Computed values

When La2Zr2O5S2 [I4/mmm] is calculated with HSE, the calculated electronic band gap is 3.3 eV.
We ran HSE on HgCdGeSe4 [I-4] and found that its calculated electronic band gap is 1.5 eV.